crystal & system & theory & remark & thermochemical threshold at 0 K [eV] \\
\hline
the gas-phase dissociative ionization e⁻ + Ti(CH2SiMe3)Cl3 → Ti(CH2SiMe3)Cl2 + Cl⁺ + 2 e⁻ & - & ωB97M-V//ωB97X-D3(BJ) & not checked against measurements & 17.04 \\
gas-phase dissociative ionization e⁻ + allyl → C2H3 + CH2⁺ + 2 e⁻ & parent molecule: allyl radical & PBE0-D3(BJ)//ωB97X-D3(BJ) & not checked against measurements & 15.81 \\
the gas-phase dissociative ionization e⁻ + MoH2Cl → MoH2⁺ (rearranged) + Cl + 2 e⁻ & - & CCSD(T)//ωB97X-D3(BJ) & not checked against measurements & 10.93 \\
Cl-loss channel forming CoO⁻ in DEA to gaseous CoOCl & - & CCSD(T)//ωB97X-D3(BJ) & not checked against measurements; some of this molecule's thresholds have a large triples correction; a ground state's spin is unsure & 2.47 \\
gas-phase dissociative electron attachment e⁻ + TaCl2(OMe) → TaCl(OMe)⁻ + Cl & - & PBE0-D3(BJ)//ωB97X-D3(BJ) & not checked against measurements; a ground state's spin is unsure & 3.92 \\
gas-phase dissociative electron attachment e⁻ + GaEt2Cl → GaEt2 + Cl⁻ & - & PBE0-D3(BJ)//ωB97X-D3(BJ) & not checked against measurements & 1.14 \\
neutral loss of O$_{2}$CH on electron ionization of gaseous Mn(O$_{2}$CH)$_{2}$ (products: Mn(O$_{2}$CH)⁺ + O$_{2}$CH + 2 e⁻) & - & B2GP-PLYP-D3(BJ)//ωB97X-D3(BJ) & not checked against measurements & 12.37 \\
electron-impact fragmentation of MgBr(OH) gas into the positive ion MgBr⁺ and the negative ion OH⁻ & - & PBE0-D3(BJ)//ωB97X-D3(BJ) & not checked against measurements & 10.49 \\
gas-phase ion-pair formation e⁻ + AlMe2(OH) → AlMe2⁺ + OH⁻ + e⁻ & - & ωB97M-V//ωB97X-D3(BJ) & not checked against measurements & 9.97 \\
the gas-phase dissociative ionization e⁻ + AlH(vinyl) → AlH⁺ + C2H3 + 2 e⁻ & - & CCSD(T)//ωB97X-D3(BJ) & not checked against measurements & 10.58 \\
gas-phase electron-impact dissociative ionization W(CO)$_{4}$(OH$_{2}$) + e⁻ → H$_{2}$O⁺ + W(CO)$_{4}$ + 2e⁻ & - & ωB97M-V//ωB97X-D3(BJ) & not checked against measurements & 13.63 \\
gas-phase ion-pair formation e⁻ + SiF4(PMe3) → SiF3(PMe3)⁺ + F⁻ + e⁻ & - & B2GP-PLYP-D3(BJ)//ωB97X-D3(BJ) & not checked against measurements & 7.93 \\
gas-phase ion-pair formation e⁻ + SnH3(SiMe3) → SnH3⁻ + SiMe3⁺ + e⁻ & - & PBE0-D3(BJ)//ωB97X-D3(BJ) & not checked against measurements & 7.29 \\
dissociation of an isolated C$_{2}$F$_{3}$ molecule into C$_{2}$F$_{2}$ and F⁻ upon capture of a free electron & parent molecule: trifluorovinyl radical & B2GP-PLYP-D3(BJ)//ωB97X-D3(BJ) & not checked against measurements & -0.28 \\
the gas-phase dissociative ionization e⁻ + GeF3(OH) → GeF2(OH)⁺ + F + 2 e⁻ & - & B2GP-PLYP-D3(BJ)//ωB97X-D3(BJ) & not checked against measurements & 14.53 \\
gas-phase dissociative electron attachment e⁻ + Zn(iPr) → Zn + iPr⁻ & - & B2GP-PLYP-D3(BJ)//ωB97X-D3(BJ) & not checked against measurements & 0.65 \\
the gas-phase dissociative ionization e⁻ + FeCpH(CO) → FeCp(CO)⁺ + H + 2 e⁻ & - & ωB97M-V//ωB97X-D3(BJ) & not checked against measurements; a ground state's spin is unsure & 9.23 \\
the gas-phase dissociative ionization e⁻ + Zn(SMe) → Zn⁺ + SMe + 2 e⁻ & - & B2GP-PLYP-D3(BJ)//ωB97X-D3(BJ) & not checked against measurements & 10.22 \\
neutral loss of CH$_{2}$F on electron ionization of gaseous CH$_{2}$FCF$_{3}$ (products: CF$_{3}$⁺ + CH$_{2}$F + 2 e⁻) & parent molecule: 1,1,1,2-tetrafluoroethane & ωB97M-V//ωB97X-D3(BJ) & - & 13.11 \\
the gas-phase dissociative ionization e⁻ + GaOBr → GaO + Br⁺ + 2 e⁻ & - & ωB97M-V//ωB97X-D3(BJ) & not checked against measurements & 14.70 \\
dissociative ionization of gas-phase InHBr by electron impact to give InH⁺ + Br + 2e⁻ & - & CCSD(T)//ωB97X-D3(BJ) & not checked against measurements & 10.15 \\
the gas-phase dissociative ionization e⁻ + Mg(OAc)2 → Mg(OAc) + OAc⁺ (rearranged) + 2 e⁻ & - & B2GP-PLYP-D3(BJ)//ωB97X-D3(BJ) & not checked against measurements & 13.15 \\
gas-phase dissociative electron attachment e⁻ + Mg(NH2)(NEtMe) → Mg(NEtMe)⁻ + NH2 & - & PBE0-D3(BJ)//ωB97X-D3(BJ) & not checked against measurements & 2.33 \\
the gas-phase dissociative electron attachment e⁻ + NbI3 → NbI2 + I⁻ & - & ωB97M-V//ωB97X-D3(BJ) & not checked against measurements & -0.10 \\